Simulation summary

gaseous MoH(OSi(OH)(OSiH3)2)(CO)5 by ωB97X-D3(BJ) → dipole moment 1.83 D
Mo (Im-3m), S on Mo's site at the 1/2⟨111⟩ 71° mixed dislocation, Burgers vector 1/2⟨111⟩, line along ⟨111⟩, glide plane (110), one defect per 8.1 Å of line by r2SCAN on PBEsol geometries (remark: this method missed its lab check in other metals) → binding energy to the dislocation (positive = attractive) 2.05 eV
Cl-loss channel forming RhHCl⁻ in DEA to gaseous RhHCl2 by B2GP-PLYP-D3(BJ)//ωB97X-D3(BJ) (remark: not checked against measurements; a ground state's spin is unsure) → thermodynamic threshold energy at 0 K 0.67 eV
surface reaction AlH3Cl* + CoCl* ⟶ AlH2Cl* + CoHCl* on the Al/Co-terminated CoAl(110) slab by harmonic transition-state theory on RPBE//rev-vdW-DF2 (remark: the program warned about an electronic state) → log10(kf/s⁻¹) at 200 °C, per site at unit coverages -0.6, log10(kf/s⁻¹) at 300 °C, per site at unit coverages 1.8, log10(kf/s⁻¹) at 400 °C, per site at unit coverages 3.5, 300 °C reverse rate constant per site at unit coverages, log10(k/s⁻¹) -4.3
Ru(C2H5)Cp(CO)2 adsorbed on Ru(0001) precovered with 10.1 O per nm², 1.59 nm² cell by optB88-vdW//rev-vdW-DF2 (remark: a rough estimate, and no saddle; the path's top lies elsewhere) → E_pen through the adlayer (relative to the gas phase) 0.55 eV
fragmentation of adsorbed CHOH into CH and OH adspecies on Si-terminated Mo5Si3(110) by harmonic transition-state theory on rev-vdW-DF2 (remark: this method missed its lab check on barriers) → log₁₀ of the forward rate constant kf (s⁻¹) at 200 °C 12.8, log₁₀ of the forward rate constant kf (s⁻¹) at 300 °C 12.8, log₁₀ of the forward rate constant kf (s⁻¹) at 400 °C 12.9, 300 °C reverse rate constant per site at unit coverages, log10(k/s⁻¹) -0.4
elementary step *Al(N(CH3)2)2Cl → *Al(N(CH3)2)2 + *Cl over the Al-terminated RuAl (100) facet by rev-vdW-DF2 (remark: this method puts whole depositions too far uphill) → energy change of the surface reaction, each species adsorbed on its own 0.55 eV
gaseous SiCl3(NEt2), name: trichloro(diethylamino)silane by ωB97X-D3(BJ) → ZPVE 3.997 eV